Q: What does r2SCAN-D4//ωB97X-D3(BJ) give for dissociative ionization of gaseous ZrBr by electron impact to form Zr⁺ + Br + 2 e⁻ (remark: not checked against measurements; includes a large, rough spin-orbit shift; a ground state's spin is unsure; an atom's spin-orbit lowering may be too small)?
A: The thermochemical onset at 0 K is 10.82 eV.

Task: estimate the r2SCAN+rVV10 result for CF3COOH adsorption on Si(100)-2×1 with a single Cl on each atom of every dimer (coverage 0.85 per nm², reacted: 1 of its O on 1 Si, 1 of its C on 1 Si, inserted into a surface bond, and in the surface 1 Si-Si bond opened) (remark: not checked against measurements; other products may be lower).
Answer: energy change on reactive adsorption of the gas-phase molecule (negative if exothermic) -0.46 eV